Computed values

## bare NiSi(010), in the setting Pnma, whose b is the shortest axis, surface Ni atom (bonded to 4 Si, and to O of the adsorbate; 0.1 Å above the adsorbate-free surface's top heavy atom) beside intact adsorbed HCOOH, coverage 0.89 per nm²
r2SCAN ΔSCF on r2SCAN+rVV10 geometries results
remark: its lab check passed, but had no case like this; the thin slab distorts; the surface is metastable, as it has a lower form
Ni 2p3/2 chemical shift referenced to the substrate's own Ni 2p3/2 line: -0.98 eV
Ni 2p3/2 CLS in the initial-state approximation, relative to the substrate peak: -0.91 eV
Ni 2p3/2 core-level shift from the substrate line (final-state part only): -0.07 eV